We ran r2SCAN meta-GGA on monoclinic ScAgS2 [C2, No. 5] and found that its E_form is -1.44 eV/atom.